GW (G0W0 from r2SCAN) predicts that SnSrCs2GeSe4 [Cm] has a theoretical band gap of 1.74 eV.
hybrid DFT (HSE06) predicts that ordered K0.5Rb0.5SeO4F [P1] ((010) biaxial strain, ε = -2%) has a theoretical lowest direct bandgap of 5.709 eV.
PET-MAD-S 1.6 (machine-learned potential) predicts that SnIn2S5 [P1] has a bulk modulus B of 18 GPa.
DFT (r2SCAN) gives PbGe9 [I-4m2] (+1% biaxial strain in the (100) plane, other dimensions held) a mean nearest-neighbour distance of 2.511 Å, a d_min(Pb–first shell) of 2.685 Å and a longest Pb–X distance (X = first-shell neighbor) of 2.687 Å.
r2SCAN+SOC predicts that Pt5Fe [P4/mmm] has a DOS within ~0.2 eV of E_F of 1.125 states/eV per atom, a maximum local spin moment of 3.256 μ_B and a magnitude of the largest atomic orbital magnetic moment of 0.046 μ_B.
DFT (PBEsol) gives TaPb2ScO6 [I4/m] (at p = 6 GPa) a theoretical band gap of 2.24 eV.
rev-vdW-DF2 predicts that RhSeSO8 [Cm] (at 2 GPa) has a lattice parameter a of 9.239 Å, a unit cell dimension b of 6.481 Å, a c of 4.696 Å, a crystal density of 4.116 g/cc, a mean nearest-neighbour distance of 1.623 Å and a d_min(O–first shell) of 1.425 Å.
DFT (PBEsol) predicts that ordered CuGa0.5Al0.5S2 [I-4] (under uniaxial strain of +3% in the [110] direction) has a CBM effective mass of 0.18 m_0.
DD-r2SCANH gives PdTl2F3Cl [Amm2] a theoretical lowest direct bandgap of 4.206 eV.
DFT (PBEsol) gives AlVTi5C3 [R3m] (under uniaxial strain of -1% in the [0001] direction) a DOS within ~0.2 eV of E_F of 0.613 states/eV per atom and a maximum local spin moment of 0.000 μ_B.
evGW@r2SCAN predicts that Al6P3AsSb2 [P3m1] has a theoretical lowest direct bandgap of 1.695 eV.
DFT (PBEsol) predicts that ordered Zr0.25Ti0.75O2 [Pm] has a theoretical lowest direct bandgap of 2.656 eV.
rev-vdW-DF2 predicts that RuO4 [I-42m] has an elastic stiffness c33 of 25.36 GPa, an elastic stiffness c44 of 11.54 GPa and a VRH Poisson's ratio of 0.217.
hybrid DFT (HSE06) gives ZnHg2Te3 [I4/mmm] a mean atomic volume of 26.7 A^3/atom.
DFT (PBEsol) gives CoFeSc4 [P4/mmm] a mean atomic volume of 18.2 A^3/atom.
SevenNet-0 (machine-learned potential) gives RhNiTi4 [P4/mmm] a formation energy from the elements of -0.51 eV per atom.